{"formula": "PtAu4Cu3 intermetallic", "sg": "Pmmm, no. 47", "xc": "GGA-PBEsol", "density of states within about 0.2 eV of the Fermi level [states/eV per atom]": 0.330, "shear modulus (Hill average) [GPa]": 42.76, "Young's modulus (Hill average) [GPa]": 119.0, "Poisson's ratio (Hill average)": 0.392, "longitudinal speed of sound in a polycrystal [km/s]": 3.814, "transverse speed of sound in a polycrystal [km/s]": 1.609}
{"formula": "Ag3BiO4 (silver bismuth oxide)", "sg": "I-42m, no. 121", "xc": "MS1", "volume [Å³ per atom]": 18}
{"formula": "KYbBr3 (potassium ytterbium bromide)", "sg": "Pm-3m, no. 221", "xc": "HSE", "bulk modulus [GPa]": 23}
{"formula": "Mo2AuSe4 (molybdenum gold selenide)", "sg": "Fd-3m, no. 227", "xc": "HSE03", "remark": "not the ground state", "largest spin moment on one atom [μB]": 2.453}
{"formula": "MnAu3In intermetallic", "sg": "P21/m, no. 11", "xc": "HSE", "volume [Å³ per atom]": 18}
{"formula": "BaAl2ZrO6 (barium aluminum zirconium oxide)", "sg": "P4/mmm, no. 123", "xc": "GGA-PBEsol", "volume [Å³ per atom]": 10}
{"formula": "InLiS (indium lithium sulfide)", "sg": "R-3m, no. 166", "xc": "PET-OMat-S (machine-learned potential)", "elastic constant C11 [GPa]": 27.83, "elastic constant C12 [GPa]": 30.15, "elastic constant C13 [GPa]": 11.64, "elastic constant C33 [GPa]": 82.51, "elastic constant C44 [GPa]": 0.41}
{"formula": "HfTa3O6 (hafnium tantalum oxide)", "sg": "R-3, no. 148", "xc": "PET-OMat-S (machine-learned potential)", "elastic constant C44 [GPa]": 77.15, "Poisson's ratio (Hill average)": 0.296, "longitudinal speed of sound in a polycrystal [km/s]": 4.833, "transverse speed of sound in a polycrystal [km/s]": 2.602, "elastic Debye temperature [K]": 357.3}
{"formula": "Co6NiGe4 (cobalt nickel germanide)", "sg": "P3m1, no. 156", "xc": "optB86b-vdW", "density of states within about 0.4 eV of the Fermi level [states/eV per atom]": 1.096, "spin polarisation near the Fermi level [%]": -30.69, "largest spin moment on one atom [μB]": 1.020}
{"formula": "HfCoIn5 intermetallic", "sg": "P4/mmm, no. 123", "xc": "r²SCAN", "energy of formation [eV per atom]": -0.1}
{"formula": "Ti4CoNi8Al3", "sg": "P4/mmm", "case": "at 8 GPa", "xc": "r2SCAN+rVV10", "net moment [μB per atom]": 0.4}
{"formula": "TiNbN2 (titanium niobium nitride)", "sg": "P4/mmm, no. 123", "case": "+0.8% isotropic strain within the (001) plane", "xc": "GGA-PBEsol", "remark": "doubtful", "energy relative to the unstrained cell [meV/atom]": 2.634}
{"formula": "Mg5Zr3 intermetallic", "sg": "I4/mmm, no. 139", "case": "-1.5% isotropic strain within the (001) plane", "xc": "r²SCAN", "lattice constant a [Å]": 4.278, "lattice constant c [Å]": 19.17, "density [g/cm³]": 3.741, "mean distance to the nearest neighbour [Å]": 3.032, "shortest distance from Zr to its first shell of neighbours [Å]": 3.025, "longest distance from Zr to its first shell of neighbours [Å]": 3.405}
{"formula": "VRuCoPt intermetallic", "sg": "Pmmm, no. 47", "xc": "r²SCAN", "transverse speed of sound in a polycrystal [km/s]": 3.654, "elastic Debye temperature [K]": 515.6}
{"formula": "FePtNi2Si5 (iron platinum nickel silicide)", "sg": "Imm2, no. 44", "xc": "N12", "volume [Å³ per atom]": 13}
{"formula": "Na2UO3 (sodium uranium oxide)", "sg": "C2/m, no. 12", "xc": "HSE", "net moment [μB per atom]": 0.3}